Calculated properties

formula; symmetry; system; method; remark; result
Ag2Pt3; P1; neutral point defect V_Ag (site 3 of 4), 30-atom cell, Pt-rich; MS-B86bl; doubtful: it includes the strain energy of another functional's geometry; defect formation energy 1.41 eV
La2NiO6Ti; R-3; neutral point defect Ni_La, 30-atom cell, from the pure elements; DFT-r2SCAN; not the ground state; defect formation energy 9.14 eV
Hf3Pd2Ti; P4mm; -; MACE-MPA-0 (machine-learned potential); -; energy of formation -0.50 eV/atom
AsNb2PRh2; P2_1/m; -; DFT-HSE06; -; calculated band gap 0.00 eV
FeB-type TiSi; Pnma; Pt substituting for Si, 1 in 16; MGGAC; -; density of states within about 0.4 eV of the Fermi level 0.470 states/eV per atom
Nb3S4; P6_3/m; point defect Rh_Nb, 1 in 12; DFT-r2SCAN; -; density of states within about 0.4 eV of the Fermi level 0.409 states/eV per atom
AlAs3Ga2; C222_1; point defect Si_Ga (site 1 of 2), 1 in 8; DFT-r2SCAN; -; "lattice constant a 5.711 Å; lattice constant b 16.82 Å; lattice constant c 5.705 Å; mean distance from the doped site to its 4 nearest neighbours 2.406 Å; change in volume per atom 0.131 %"
thallium hexafluoroantimonate; C2/m; (1 0 0) facet, 15.3 Å film; DFT-HSE06; -; ionization energy 9.25 eV
HfNb2S8Sn; P2/m; neutral point defect V_S (next to 1 Hf and 2 Nb), 24-atom cell; r2SCAN+D3(BJ); -; "mean outward shift of the defect site's first shell of neighbours 0.317 Å; largest shift of a host atom 0.418 Å"
Al4CoCu4IrPt2Zr4; I-42m; -; vdW-DF3-opt2; -; calculated band gap 0.00 eV
HNbS2; -; point defect Se_S in a sheet, 1 in 18; DFT-PBEsol; -; substitution energy 0.26 eV
Al2MoO6; P4_2/mnm; -; DFT-HSE06; -; energy of formation -2.56 eV/atom